Calculated properties

Within r²SCAN+D3(BJ)-ATM, BeZnGe2As4 (I-4) is found to have a cell volume per atom of 20.9 Å³/atom.

Pt$_{8}$Pd (I4/mmm) was studied in r²SCAN+SOC (remark: doubtful: it includes the strain energy of another functional's geometry), where its ΔH$_{f}$ equals -0.01 eV atom⁻¹.

Within DFT-PBEsol, Fe$_{4}$Al$_{3}$Si (P4/mmm) is found to have a unit-cell parameter a of 2.807 angstrom, a c of 11.31 angstrom, a mass per unit volume of 6.195 g/cc, an average nearest-neighbor distance ⟨d$_{NN}$⟩ of 2.421 angstrom and a minimum atomic pair distance r$_{min}$ of 2.370 angstrom.

A neutral ruthenium vacancy (site 1 of 11) in Ru$_{15}$Rh (Amm2) (calculated in a cell of 48 atoms) was studied in DFT-PBEsol, where its density of states within about 0.4 eV of the Fermi energy equals 0.851 states/eV per atom.

Within DFT (LDA), a neutral aluminum vacancy (site 5 of 6) in Al$_{6}$BP$_{7}$ (R3m) (56-atom simulation cell, with respect to the elemental phases) (remark: doubtful: it includes the strain energy of another functional's geometry) is found to have an E$_{f}$ of 4.90 eV.

Within DFT-r2SCAN, the (101) surface of Fe4CoGa (P4/mmm) (10.8 Å film) is found to have a γ$_{surf}$ of 2.15 J/m2.

Within DFT-HSE06, the (0001) Rh$_{3}$Ga$_{2}$Al$_{2}$ surface (R$\bar{3}$m) (film 13.5 angstroms in thickness) (remark: doubtful: it includes the strain energy of another functional's geometry) is found to have a γ$_{surf}$ of 1.26 J/m2.

TmFe2Si2 (I4/mmm) was studied in DFT-r2SCAN (remark: doubtful), where its ΔH$_{f}$ equals -0.47 eV atom⁻¹.